Computed values

[PBEsol] CsCuO [I4/mmm]: bulk modulus = 27 GPa
[PBEsol] NbTaGe [#139]: bulk modulus = 188 GPa
[PET-MAD-S 1.6 (machine-learned potential)] CdSnO3 [#148], with the lattice vectors of MgSnO3: bulk modulus = 250 GPa; vs experimental value: unstrained CdSnO3 (phase not stated): bulk modulus = 185 GPa
[PET-MAD-S 1.6 (machine-learned potential)] Ta3Sc2S6 [R32]: bulk modulus = 111 GPa